First-principles data

1. gaseous Mo(C6H6), name: (benzene)molybdenum: binary-encounter-Bethe (BEB) theory on Hartree-Fock orbitals with an ωB97M-V threshold (remark: not checked against measurements; Hartree-Fock's electronic state may differ from DFT's) maximum total ionisation cross section by electron impact 22.5 Å², electron energy at the ionization cross section maximum 64 eV